With AM05, we obtain for a cadmium dopant on a sodium site in sodium tetrachlorogallate (NaGaCl4) in P2_12_12_1 (1/4 substitution) (remark: doubtful) a total spin moment m_s of the cell of 0.500 μB and a maximum local spin moment of 0.311 μB.
With MACE-MPA-0 (machine-learned potential), we obtain for Y2TeS in R3m a K_0 of 76 GPa.
Calculations on the (100) surface plane of TaHf2Ca3N6 in C2/m (slab thickness = 13.9 Å) with r2SCAN yield a surface energy γ of 1.15 J m-2.
With LDA, we obtain for a gold dopant on a platinum site (site 2 of 2) in Pt4ScMgSi2 in Amm2 (1/12 substitution) a density of states N(E) averaged over approximately E_F ± 0.4 eV of 0.298 states/eV per atom.
With PBEsol, we obtain for a hafnium dopant on a gallium site in alpha-silver gallate (1/7 substitution) a substitution energy E_sub of -2.97 eV.
With r2SCAN, we obtain for NaCoCa2N in P4/mmm a calculated E_g of 0.00 eV.
Calculations on Sn3Sb2As in I4/mmm with SCAN+rVV10 yield a calculated E_g of 0.00 eV.
With BEEF-vdW, we obtain for the (001) surface plane of NiIr2O6 in P4_2/mnm (slab thickness = 13.9 Å) a density of states N(E) averaged over approximately E_F ± 0.2 eV of 0.529 states/eV per atom, a spin polarisation near the Fermi level of -4.78 % and a maximum local spin moment of 1.316 μB.
With PET-OMat-S (machine-learned potential), we obtain for a lanthanum dopant on a strontium site in SnSrBaO4 in Cmcm (1/6 substitution) a substitution energy E_sub of -1.31 eV.
With HSE06, we obtain for the (10-10) surface plane of Al3ZnMg3Ge2 in P-62m (slab thickness = 17.5 Å) a calculated E_g of 0.00 eV.
Calculations on a (100) film of Ni2PdZr2 (slab thickness of about 10 Å, indexed in the ordered cell, Ni atoms nearest the surface replaced with Au) with HSE06 yield a calculated E_g of 0.00 eV.
Calculations on the (10-10) surface plane of In5PtY3 in P-62m (slab thickness = 19.2 Å) with HSEsol yield a density of states N(E) averaged over approximately E_F ± 0.2 eV of 0.353 states/eV per atom.
With r2SCAN+rVV10, we obtain for the (001) surface plane of ullmannite-type IrSbS (slab thickness = 15.1 Å) an ionization potential (IP) of 5.18 eV.
Calculations on N substituting for C (site 3 of 5) in Si6C5Ge in Pm (1 in 10) with PBEsol yield a substitution energy E_sub of -0.34 eV.
Calculations on Mg substituting for Ga (site 1 of 3) in Ga3Al5N7As in Cm (1 in 6) with r2SCAN+SOC yield a density of states N(E) averaged over approximately E_F ± 0.4 eV of 0.023 states/eV per atom.
Calculations on a chlorine dopant on a tellurium site in Sc3As2Te in P6_3/mmc (1/8 substitution) with r2SCAN yield a substitution energy E_sub of -0.06 eV.
Calculations on Sn2TiPtS4Te4 in Cm with PET-MAD-S 1.6 (machine-learned potential) yield a V/N of 26.5 Å^3/atom.
With SevenNet-0 (machine-learned potential), we obtain for the (10-10) surface plane of Sn2Pd6Sc in P-62m (slab thickness = 19.4 Å) a surface energy γ of 1.00 J m-2.
Calculations on the (110) surface plane of Ni2La2Ca in Cmmm (slab thickness = 12.1 Å) with MS-PBEl yield a vacuum work function of 2.45 eV.
Calculations on a carbon dopant on an oxygen site (3-fold site) in BiRh2MgO6 in R3 (1/24 substitution) with r2SCAN yield a density of states N(E) averaged over approximately E_F ± 0.4 eV of 0.257 states/eV per atom.
With SOGGA, we obtain for a neutral vacant hafnium site (12-fold site) in ZrHfS3Te in P2/m (relative to the pure elements, supercell of 24 atoms) (remark: doubtful: it includes the strain energy of another functional's geometry) a defect formation enthalpy ΔH_f of 5.62 eV.
Calculations on a neutral vacant vanadium site (site 3 of 5) in Ga3AuV12 in Pmmm (cell size N_atoms = 32) with r2SCAN yield a density of states N(E) averaged over approximately E_F ± 0.4 eV of 1.219 states/eV per atom.
Calculations on AlSr3O in Pm-3m with SevenNet-l3i5 (machine-learned potential) yield a K_0 of 39 GPa.
Calculations on the (100) surface plane of Ir2BaBAs in I4mm (slab thickness = 11.9 Å) with r2SCAN+SOC yield a calculated E_g of 0.00 eV.